{"compound": "monoclinic ordered InAs0.6Sb0.4", "space_group": "Cm", "method": "r²SCAN", "remark": "doubtful: it includes the strain energy of another functional's geometry", "ΔEf [eV per atom]": -0.31}
{"compound": "InGaNAs", "system": "(11-20)-oriented film, about 8 Å thick (on the ordered crystal's own axes), with P for the outermost As", "method": "PBE", "electron affinity [eV]": 4.64}
{"compound": "4H-zinc sulfide", "space_group": "P63mc", "system": "substitutional As impurity at the S site (site 1 of 2), 1 in 16", "method": "optB88-vdW", "remark": "doubtful: the moment doesn't fit the electron count, so bands are partly filled on this k-mesh", "net spin magnetization integrated over the cell [μB]": 0.562, "largest local spin magnetic moment μ_spin [μB]": 0.144}
{"compound": "cubic rubidium hexabromoantimonate(IV) (Rb2SbBr6)", "space_group": "Fm-3m", "system": "neutral C in an interstitial position, 36-atom cell", "method": "PBEsol", "remark": "doubtful", "density of states N(E) averaged over approximately EF ± 0.4 eV [states/eV per atom]": 0.175}
{"compound": "rhombohedral ordered Cd0.5Zn0.5Se (11-20) surface", "space_group": "R3m", "system": "6.3 Å film", "method": "revPBE+D3(BJ)", "remark": "doubtful: it includes the strain energy of another functional's geometry", "E_surf [J m-2]": 0.56}
{"compound": "cubic zirconium carbide (001) surface", "system": "14.0 Å film", "method": "rSCAN", "remark": "doubtful: it includes the strain energy of another functional's geometry", "E_surf [J m-2]": 1.69, "experimental value": "ZrC (Fm-3m): mean surface energy 0.9 J/m²"}
{"compound": "monoclinic GaPN2O", "space_group": "Cm", "method": "SevenNet-l3i5 (machine-learned potential)", "ΔEf [eV per atom]": -0.85}
{"compound": "Na2BaCdSb2", "space_group": "Pmc21", "method": "PBEsol", "GH [GPa]": 13.85, "Hill-averaged Young's modulus [GPa]": 35.98, "max. Γ phonon freq. (computed cell) [cm⁻¹]": 183.3, "Hill-averaged Poisson ratio": 0.300, "longitudinal wave velocity of the polycrystalline aggregate [km/s]": 3.139, "polycrystalline shear wave velocity [km/s]": 1.679}
{"compound": "monoclinic zirconium silicate (ZrSiO4)", "space_group": "C2", "system": "substitutional Ga impurity at the Si site, 25% Ga", "method": "MS2", "net spin magnetization integrated over the cell [μB]": 1, "largest local spin magnetic moment μ_spin [μB]": 0.427}
{"compound": "triclinic In2PO5", "space_group": "P-1", "system": "substitutional As impurity at the O site (site 1 of 5), 1 in 20", "method": "PBE0@PBE", "remark": "doubtful", "calculated largest gap near EF [eV]": 1.479}
{"compound": "cubic ThNi2", "space_group": "Fd-3m", "method": "r²SCAN", "unit cell dimension a [Å]": 7.275}
{"compound": "monoclinic PdNiSi2 (001) surface", "space_group": "P21", "system": "13.9 Å film", "method": "r²SCAN", "density of states N(E) averaged over approximately EF ± 0.2 eV [states/eV per atom]": 0.372}
{"compound": "hexagonal ordered Ta0.5Nb0.5N", "space_group": "P-6m2", "method": "PBEsol", "lowest q = 0 optical phonon frequency ν_opt (minus sign if imaginary) [cm⁻¹]": 149.8}
{"compound": "monoclinic silica (SiO2)", "space_group": "C2", "system": "substitutional As impurity at the O site (site 3 of 5), 1 in 16", "method": "PBEsol", "remark": "doubtful", "ΔE_sub [eV]": 6.10}
{"compound": "rhombohedral ordered Al1.5Ga0.5O3", "space_group": "R3", "system": "neutral missing Al atom (site 1 of 3), 40-atom cell, from the pure elements", "method": "MACE-MPA-0 (machine-learned potential)", "energy of formation [eV]": 11.93}
{"compound": "MgCdCl2Br2", "space_group": "Cm", "system": "sheet, 1 layer", "method": "PBE+D3(BJ)", "mean nearest-neighbour distance [Å]": 2.600, "thickness between the outermost atoms [Å]": 3.179, "unit cell dimension a [Å]": 3.814, "unit-cell edge length b [Å]": 6.619}
{"compound": "B4N3P", "space_group": "R-3m", "system": "sheet, 2 layers", "method": "LDA", "energy of cleavage [J m-2]": 0.20}
{"compound": "rhombohedral MoSTe", "space_group": "R3m", "system": "two-dimensional structure, 2 layers", "method": "r2SCAN+D3(BJ)", "remark": "doubtful", "electron work function [eV]": 6.00}
{"compound": "Au3In", "system": "(100) film, about 7 Å thick", "method": "PBE", "calculated VBM–CBM gap [eV]": 0.00}
{"compound": "orthorhombic Ga3BP3Sb", "space_group": "Pmm2", "system": "substitutional Si impurity at the P site (site 3 of 3), 1 in 12", "method": "PBEsol+D3(BJ)", "remark": "doubtful: it includes the strain energy of another functional's geometry", "ΔE_sub [eV]": 0.31}
{"compound": "cubic V6CdGe", "space_group": "Pm-3", "method": "PBEsol", "cell volume per atom [Å³/atom]": 13.8}
{"compound": "L10 NiFe (101) surface", "space_group": "P4/mmm", "system": "8.2 Å film", "method": "PBE", "density of states N(E) averaged over approximately EF ± 0.2 eV [states/eV per atom]": 0.924, "degree of spin polarisation around EF [%]": -64.97, "largest local spin magnetic moment μ_spin [μB]": 2.834}
{"compound": "TaVN2", "space_group": "P-6", "method": "revTPSS", "remark": "doubtful: it includes the strain energy of another functional's geometry", "ΔEf [eV per atom]": -1.11}
{"compound": "Ga2AlAs2Sb", "space_group": "P3m1", "system": "Zn substituting for Ga (next to 1 As and 3 Sb), 25% Zn", "method": "r²SCAN", "unit cell dimension a [Å]": 4.068, "cell parameter along the c axis [Å]": 10.28, "mean dopant–neighbour distance over the 4 closest atoms [Å]": 2.579, "volume change per atom [%]": -1.019}
{"compound": "hexagonal MoPI", "space_group": "P63mc", "method": "r2SCAN+rVV10", "ΔEf [eV per atom]": -0.10}
{"compound": "orthorhombic Si2CN4 (100) surface", "space_group": "Aea2", "system": "13.8 Å film", "method": "PBE0@PBE", "calculated Eg (direct) [eV]": 5.891}
{"compound": "trigonal In5AlN6", "space_group": "P3m1", "system": "substitutional O impurity at the N site (site 4 of 6), 1 in 24", "method": "PBE", "remark": "doubtful", "ΔE_sub [eV]": -2.48}
{"compound": "Ga4Al2N5P", "space_group": "P3m1", "system": "neutral Al vacancy (site 2 of 2), 36-atom cell, from the pure elements", "method": "r²SCAN", "remark": "doubtful: it includes the strain energy of another functional's geometry", "energy of formation [eV]": 6.99}
{"compound": "rhombohedral InGaSe3", "space_group": "R3m", "system": "two-dimensional structure, 2 layers", "method": "PBE+D4", "remark": "doubtful", "electron work function [eV]": 6.14}
{"compound": "trigonal TaNbN", "space_group": "P31m", "system": "neutral missing N atom (site 1 of 2), 27-atom cell", "method": "r²SCAN", "density of states N(E) averaged over approximately EF ± 0.4 eV [states/eV per atom]": 0.477}
{"compound": "tetragonal ordered Ge0.5Si2.5N4", "space_group": "I-4", "system": "substitutional Bi impurity at the Si site (site 2 of 2), 1 in 10", "method": "r²SCAN", "remark": "doubtful", "net spin magnetization integrated over the cell [μB]": 1}
{"compound": "trigonal ordered W0.5Mo0.5Si", "space_group": "P-3m1", "method": "r2SCAN+rVV10", "density of states N(E) averaged over approximately EF ± 0.2 eV [states/eV per atom]": 0.444, "⟨vF⟩ [10⁵ m/s]": 3.410}